Computed values

[HSE06+D3(BJ)] MgAl2S4 [R-3m]: formation energy = -1.4 eV/atom
[MEAM (force field)] hexagonal close-packed Pb, starting from the C2/m structure: E − E_fcc = 2.83 meV atom⁻¹
[r2SCAN+rVV10] Ba2CuO3 [Immm], uniaxial [001] strain of +1%: mean atomic volume = 17 Å³/atom
[PET-OMat-S (machine-learned potential)] ordered Hf1.5Ti0.5Ge [Fmm2]: Hill-averaged shear modulus GH = 88.06 GPa, E_VRH = 215.7 GPa, largest normal-mode wavenumber at the simulation cell's Brillouin-zone center = 264.9 1/cm, mixing enthalpy with respect to I4/mcm Hf2Ge and I4/mcm Ti2Ge = 20.83 meV atom⁻¹, Poisson's ratio from the Hill-averaged bulk and shear moduli = 0.225, longitudinal sound speed in the polycrystalline material = 4.802 km/s
[AFQMC] RbKF2 [Fm-3m]: cohesion energy = 3.703 eV/atom
[DFT-HSE06] Na2SnZrSe2S2 [P2/m]: mixing enthalpy with respect to P2/m Na2SnZrSe4 and P2/m Na2SnZrS4 = 12.60 meV atom⁻¹
[AM05] Sc3Ni2Zn [P4/mmm], (100)-plane biaxial strain: +2.4%: mean atomic volume = 17 Å³/atom
[optB88-vdW] LiNbTe2 [P63/mmc]: electron effective mass m* = 0.54 m0
[BEEF-vdW] Al2TaC3 [P-3m1], (10-10)-plane biaxial strain: +2%: calculated electronic band gap = 0.0 eV
[PBEsol+SOC] V2CrMoPt8 [Fmmm] (remark: not the ground state): DOS within ~0.4 eV of EF = 0.797 states/eV per atom, maximum local spin moment = 1.849 Bohr magnetons, largest single-atom μ_orb (magnitude) = 0.115 Bohr magnetons
[LDA (VWN)] BaLa2SnO6 [R3], uniaxial [0001] strain of +3%: calculated minimum direct band gap = 3.241 eV
[HSE12] Pd3Zn [Pm-3m], biaxially strained by +1.5% in the (001) plane, cell otherwise fixed: lowest optical phonon frequency at Γ (imaginary shown as negative) = 118.6 1/cm
[LAK] HfTaCd [P4/nmm], same cell size and shape as HfTaAg: calculated electronic band gap = 0.0 eV
[MACE-MPA-0 (machine-learned potential)] GdScO2 [R-3m], at 12 GPa: mean atomic volume = 16 Å³/atom
[DFT-PBEsol] YPdSi2 [R-3m], same cell size and shape as YPdGe2: ρph(300 K) in the ab plane = 25.64 μΩ cm, ρc (phonon-limited, 300 K) = 28.73 μΩ cm, total EPC strength λ = 0.547, mean free path of electrons at 300 K = 6.487 nm
[SCAN] ordered Ga0.2Al0.8P [I-4]: calculated minimum direct band gap = 2.397 eV